First-principles data

With transition-state theory on rev-vdW-DF2//r2SCAN+rVV10 (no better than guessing on published processes), we obtain for the initial uptake of tricarbonyl(cycloheptatriene)molybdenum after the inhibitor aniline (100 Pa; a layer with a one-molecule gap in each cell wherever it stays) on bare W(110) versus amorphous Si3N4 with 4.3 NH2 and 4.3 NH per nm² (precursor at 10 Pa) (remark: this method missed its lab check on sticking probabilities; first steps on ideal surfaces, not a film's selectivity; one patch of a glass that a learned potential made; the slab has a lower form; this approach missed its lab check on selectivity; uptake on W(110) may be too high) a log10 of the uptake rate ratio of W(110) to Si3N4 at 150 °C of 15.4, a log10 of the uptake rate ratio of W(110) to Si3N4 at 250 °C of 13.5 and a log10 of the uptake rate ratio of W(110) to Si3N4 at 350 °C of 12.2.
Calculations on an O atom (bonded to 1 In, 1 Ga and 1 Zn at 1.80 to 2.14 Å) in amorphous mixed oxide of indium, gallium and zinc in the atomic proportions 4:2:3 (defect-free, quenched sample 1) with HSE06 on r2SCAN geometries (remark: such values missed their lab check; a learned potential made the glass) yield a C_Q (e²qQ/h) of ¹⁷O of -3.54 MHz.
Calculations on the aqueous half-reaction [Co(C2H4NO2)(H2O)4]²⁺ + e⁻ ⇌ [Co(C2H4NO2)(H2O)4]⁺ (ligand, in any protonation state: glycinate) with ωB97M-V/SMD//B3LYP-D4 with 12 explicit outer waters (remark: the method's mean absolute error on like measurements is 0.19 V) yield a standard reduction potential on the SHE scale of 1.15 V.
With r2SCAN+rVV10, we obtain for a free-standing ZrO2 slab (parent phase: polar orthorhombic Pca21, orientation: (101), cation layers: 8) (polar axis c, with 1 × (Cl⁻ added on the positive face and H⁺ added on the negative face) per 37 Å² cell) (remark: not checked against measurements; sensitive to the arrangement of H) an electron potential energy in vacuum outside the positive polar surface minus that outside the negative one of 1.14 eV and a ΔIP vs. bare film (bulk VBM reference, mean of both surfaces) of -0.07 eV.
With r²SCAN, we obtain for an O atom (bonded to 3 In and 1 Ga; 2.68 Å from the defect) at an O vacancy holding two H (charge +2; as one H on metal and a hydroxyl; the missing O was bonded to 2 In and 2 Ga; nearest metals Ga at 2.0 Å, In at 2.2 Å, Ga at 2.2 Å, In at 2.7 Å and Ga at 3.4 Å) in In-Ga-O in the amorphous phase (In:Ga at. ratio 3:1) (remark: not checked against measurements; a learned potential made the glass; without the cell's charged background, about 0.2 eV higher per unit of positive charge; with the core hole its sign may differ) an initial-state ΔBE(O 1s) vs. the O mean in the defect-free film of 0.42 eV and an initial-state contribution to the O 1s binding energy shift, referenced to the same atom with no defect present of 0.41 eV.
With PBE0-D3(BJ)//ωB97X-D3(BJ), we obtain for the POCl2⁺ + Cl + 2e⁻ channel in electron ionization of gaseous POCl3 (remark: not checked against measurements) a thermodynamic threshold (T = 0 K) of 12.60 eV.
Calculations on rutile TiO2 with 1 Si for Ti in 8 formula units ((110) film at +2% biaxial strain, space group P1, the ideal rutile cell's axes a ≤ b, single domain at 0 K and fixed strain) with LDA (remark: the same calculation in r2SCAN+rVV10 missed its lab check; functionals disagree on how polar it is; for one orientation of the dopants; seems to include a switch that may be irreversible; the cell is polar, so this may be a frozen ferroelectric's response; r2SCAN+rVV10 missed a lab check of how strain shifts anatase's soft mode; undoped rutile TiO2 comes out much too soft) yield an out-of-plane ΔP at 1 MV/cm (softer polarity) of 16.71 μC cm⁻² and an energy-storage density W at 1 MV/cm normal to the film in the softer sense of 3.50 J/cm³.
Calculations on one impact of a neutral 14.3 eV Xe atom on clean Pt(111) (incident at 45° from the normal, on a line that passes 1.40 Å from Pt at the top and 1.12 Å from Pt at the top, slab at 0 K, depths below the host's highest atom, negative above it) with r2SCAN molecular dynamics (remark: one trajectory, not a mean) yield a PE gain (t = 1.3 fs) of -0.06 eV, a PE gain (t = 16.5 fs) of -0.10 eV, a PE gain (t = 30.6 fs) of -0.11 eV, a PE gain (t = 44.8 fs) of 0.02 eV, a PE gain (t = 59 fs) of 0.51 eV and a PE gain (t = 73.7 fs) of 1.89 eV.
With r²SCAN, we obtain for an In atom (bonded to 4 O and 1 H; to 5 O without the defect; 1.82 Å from the defect) at an O vacancy holding two H (charge +2; as one H on metal and a hydroxyl; the missing O was bonded to 3 In and 1 Zn; nearest metals In at 1.8 Å, Zn at 2.0 Å, In at 2.4 Å, In at 2.6 Å and Ga at 3.5 Å) in amorphous InGaZnO4 (remark: such values missed their lab check, which had only other elements; a learned potential made the glass; includes a lasting rearrangement of the glass) an indium-115 quadrupolar coupling C_Q of -82 MHz and an EFG asymmetry parameter η of 0.57.
Calculations on the gas-phase dissociative electron attachment e⁻ + W(O)H → WH + O⁻ with ωB97M-V//ωB97X-D3(BJ) (remark: not checked against measurements) yield a thermodynamic threshold (T = 0 K) of 5.63 eV.
Calculations on the band of the rock of CH3 bonded to C (mixed with the C-C stretch of CH3 bonded to C; rock of CH3 bonded to N; the lower in wavenumber of 2 such; 2 modes per cell) at the reacting site after the step O-H* + O-Hf(NEtMe)3* → (O)2Hf(NEtMe)2* + HNEtMe (earlier: Hf(NEtMe)4 binds at O-H and loses NEtMe as HNEtMe) on SiO2 (amorphous, surface OH: 4.1 nm⁻²) (1.5 nm² cell) with r2SCAN+rVV10 (remark: such values missed their lab check in r2SCAN+rVV10; one small patch, and a learned potential made the glass; the product may have lower forms) yield a harmonic frequency ω of the band's lowest-frequency mode of 899 cm⁻¹, an ω_harm (highest mode of the band) of 905 cm⁻¹, a band position in the harmonic approximation with the electric vector perpendicular to the surface of 904 cm⁻¹ and an infrared absorption wavenumber (harmonic approx., in-plane field) of 899 cm⁻¹.
With optB88-vdW//rev-vdW-DF2, we obtain for the reaction MoHCp(CO)3(g) + 5 H2O(g) → Mo(s) + 8 CO(g) + 8 H2(g) (remark: this method missed its lab check, putting depositions too far uphill) a ΔE_elec of reaction of 10.00 eV, a free energy of reaction, ΔG_r, at 200 °C and a partial pressure of 1 bar for each gas of 1.80 eV, a free energy of reaction, ΔG_r, at 300 °C and a partial pressure of 1 bar for each gas of 0.46 eV and a free energy of reaction, ΔG_r, at 400 °C and a partial pressure of 1 bar for each gas of -0.89 eV.